DFT results

dilute alloy of Fe in Cu; DFT (r2SCAN); composition dependence of the stacking fault energy ∂γ_SFE/∂c: 0.822 mJ/m² per at.%; solute-free stacking fault energy: 51.1 mJ/m²; ΔV per solute atom: 1.30 Å3